We ran DFT-r2SCAN on Ti-site In in karrooite (MgTi$_2$O$_5$) in No. 63 (substitution level 1/12) and found that its cell length a is 3.767 Å, its b-axis lattice constant is 9.810 Å, its unit-cell parameter c is 10.01 Å, its average of the 6 shortest interatomic distances from the doping site is 2.126 Å and its relative change in volume per atom is 1.807 %. When Rh-site Sn in L12 VRh$_3$ (substitution level 1/24) is calculated with r2SCAN+rVV10, the ΔE$_{sub}$ is 0.12 eV.